t-ZrO2(100) (distorted by relaxation) grown on cubic CoSi2(110), which rearranged; r2SCAN+rVV10 (remark: this method missed its lab check); optical dielectric constant of the film along the surface normal: 5.27
monoclinic Cu2SiS3(010)/tetragonal Ba3SiO5(112) interface; r2SCAN+rVV10 with HSE06 band edges; valence band offset (Cu2SiS3 relative to Ba3SiO5): -0.63 eV; conduction band offset (Cu2SiS3 relative to Ba3SiO5): -3.06 eV
α-Ga(111) grown on hexagonal WS2(0001); r2SCAN+rVV10 (remark: this method failed a lab check: work of separation); work of separation: 0.43 J/m²
hexagonal MgTe(11-20)/monoclinic AlNbO4(20-1) interface; r2SCAN+rVV10 with HSE06 band edges; valence band offset (MgTe relative to AlNbO4): 1.67 eV; conduction band offset (MgTe relative to AlNbO4): -0.33 eV
hexagonal BeO(11-20) grown on rhombohedral CdCN2(11-20); r2SCAN+rVV10; work of separation: 0.67 J/m²; minimum distance across the interface d_min: 1.82 Å; interface dipole: 0.47 eV
BAs(001)/NiAl interface; DFT (r2SCAN); γ_int: 1.45 J/m²
cubic LuPd(100) grown on tetragonal GeO2(100); r2SCAN+rVV10; minimum distance across the interface d_min: 2.15 Å; interface dipole: -1.69 eV
hexagonal Hf2S(0001) grown on corundum-type Mg4Nb2O9(0001); r2SCAN+rVV10; minimum distance across the interface d_min: 2.12 Å; interface dipole: 2.47 eV